AgAl7 (Fm-3m); PBEsol; density of states N(E) averaged over approximately EF ± 0.4 eV: 0.365 states/eV per atom
Zr4MoIr3 (I4/mmm), neutral point defect Ir_Zr, 32-atom host supercell, chemical potentials taken from the elemental phases; HSE06 (remark: doubtful: it includes the strain energy of another functional's geometry); formation energy E_f: 2.56 eV
germanium monosulfide (GeS), point defect N_S in a sheet, with 6.25% nitrogen; r²SCAN (remark: doubtful: a missing or small moment may come from starting with too little spin, or none); electron work function: 6.10 eV
Na3Sr3AsSb2 (P-62m); mBJ; directionally averaged hole effective mass (harmonic mean): 0.345 mₑ
SrNbNO2 (I4cm); MS-B86bl; mean atomic volume: 13.9 A^3/atom
USeTe (Pnma), (110) surface, 3.7 Å film; r²SCAN; E_vac − E_VBM: 5.44 eV
RuFeP2 (Pmc2_1), point defect Co_Fe, 1 out of 8; MS-PBEl; density of states N(E) averaged over approximately EF ± 0.4 eV: 0.352 states/eV per atom; net magnetic moment of the simulation cell (spin only): 0.009 μ_B; maximum local spin moment: 0.432 μ_B
UPtGe (Imm2), (100) surface, 8.7 Å film; r²SCAN; density of states N(E) averaged over approximately EF ± 0.2 eV: 1.065 states/eV per atom; spin polarisation in the vicinity of the Fermi level: 62.82 %; maximum local spin moment: 2.616 μ_B
Ba2AgZn3 (Fmmm), neutral Ba vacancy (next to 2 Ag and 10 Zn), 24-atom cell, from the pure elements; HSE06 (remark: doubtful: it includes the strain energy of another functional's geometry); formation energy E_f: 1.84 eV
Co2Pt, (001)-oriented slab, thickness ~11 Å, Ni replacing the outermost Co atoms; WC; density of states N(E) averaged over approximately EF ± 0.2 eV: 1.185 states/eV per atom; spin polarisation in the vicinity of the Fermi level: -67.31 %; maximum local spin moment: 1.818 μ_B
tellurium disulfide (TeS2) (C2), point defect Bi_S, 1 out of 16; r2SCAN+D3(BJ); a: 7.946 Å; unit-cell parameter b: 4.177 Å; length of lattice vector c: 4.970 Å; mean shortest interatomic distance from the doping site: 2.605 Å; atomic volume change ΔΩ/Ω0: 1.511 %
Fe4PtNi3 (P4/mmm), point defect Pd_Ni (site 1 of 3), 1 out of 12; r²SCAN; a: 3.642 Å; length of lattice vector c: 7.269 Å; mean distance between the dopant and its 12 nearest neighbours: 2.591 Å; atomic volume change ΔΩ/Ω0: 1.396 %
SrPtPoO6 (11-20) (P312), 8.1-Å-thick slab; HISS; calculated direct band gap: 1.643 eV
Ca2TiSiSe2O12 (C2); r²SCAN; mean atomic volume: 11.5 A^3/atom
CaPtP (Pmc2_1); PET-OMat-S (machine-learned potential); mean atomic volume: 20.1 A^3/atom
Zn3CdSSe2Te (Ima2); vdW-DF3-opt1 (remark: doubtful: it includes the strain energy of another functional's geometry); heat of formation: -0.58 eV per atom
Fe14CoGe (Cmmm), neutral point defect v_Fe (site 3 of 6), cell size N_atoms = 32; PBEsol+DMFT; largest local d moment surviving at long times in the paramagnet: 1.979 μ_B; largest unscreened (instantaneous) d-shell local moment: 2.446 μ_B
Ca5As4P4 (010) (C2/m), 6.0-Å-thick slab; r²SCAN; E_vac − E_VBM: 3.41 eV
La2AgZn4Ge3 (C222), point defect Sn_Ge (4-fold site), 1 out of 9; PBEsol; density of states N(E) averaged over approximately EF ± 0.4 eV: 0.298 states/eV per atom
EuPdGe3 (100) (I4mm), 4.4-Å-thick slab; r²SCAN; E_surf: 0.83 J m⁻²
SrCu2Sn (10-10) (P6_3/mmc), 7.6-Å-thick slab; PBEsol (remark: doubtful); density of states N(E) averaged over approximately EF ± 0.2 eV: 0.605 states/eV per atom
Ti4ZnGeC2 (11-20) (P-6m2), 7.6-Å-thick slab; HSE06; electron work function: 3.35 eV
Ni12AgSn3 (P4/mmm), point defect Co_Ni (site 1 of 5), with 8.33% cobalt; PBEsol; density of states N(E) averaged over approximately EF ± 0.4 eV: 1.059 states/eV per atom; spin polarisation in the vicinity of the Fermi level: -27.89 %; net magnetic moment of the simulation cell (spin only): 3.348 μ_B; maximum local spin moment: 1.811 μ_B
Rh5Ge2Si (Pbam); EV93; density of states N(E) averaged over approximately EF ± 0.4 eV: 0.512 states/eV per atom
CdZnSi2As4 (I-4), point defect Au_Zn, 1 out of 8; r2SCAN+D3(BJ); substitution energy: 1.40 eV
CsK2Br3 (P-3m1), point defect Se_Br (next to 6 K), 1 out of 12; mTASK; net magnetic moment of the simulation cell (spin only): 1 μ_B
MgScTiS4 (Imma), point defect Hf_Ti, 1 out of 4; r²SCAN; a: 7.403 Å; unit-cell parameter b: 7.522 Å; length of lattice vector c: 10.57 Å; mean distance between the dopant and its 6 nearest neighbours: 2.550 Å; atomic volume change ΔΩ/Ω0: 1.151 %
Au3In3S3Te2Se (Cm); PBEsol; heat of formation: -0.19 eV per atom
BaAgSb, (100)-oriented slab, about 7 Å thick, orientation given in the ordered crystal's axes, with copper in place of the outermost silver; PBEsol; electron work function: 3.31 eV
BaSr3Zr4O12 (Pm); HSE06; calculated largest Eg near the Fermi energy: 5.126 eV; calculated highest occupied to lowest unoccupied eigenvalue gap: 5.126 eV
YAlN2 (Pna21), (010) surface, 14.0 Å film; PET-OMat-S (machine-learned potential); E_surf: 1.37 J m⁻²
α-lead dioxide, point defect Al_Pb, 1 out of 8; HSE06; calculated largest Eg near the Fermi energy: 0.654 eV; calculated highest occupied to lowest unoccupied eigenvalue gap: 0.654 eV; net magnetic moment of the simulation cell (spin only): 1 μ_B; maximum local spin moment: 0.493 μ_B [experiment: undoped PbO2 (β, P42/mnm): optical gap 1.7 eV]